Within DFT (PBEsol), NiPtGeSi (Pmc21) is found to have a density of states at the Fermi energy of 0.267 states/eV per atom. GaTlTeS (R3m) was studied in r²SCAN+SOC, where its density of states at the Fermi energy equals 0.145 states/eV per atom. The (10-11) surface of AgLi2Ge (R-3m) (7.7 Å thick film) was studied in rev-vdW-DF2, where its density of states at the Fermi energy equals 0.261 states/eV per atom. Within DFT (PBEsol), the (0001) surface of PtMn3 (P63/mmc) (7.9 Å thick film) (remark: doubtful) is found to have a density of states at the Fermi energy of 0.559 states/eV per atom.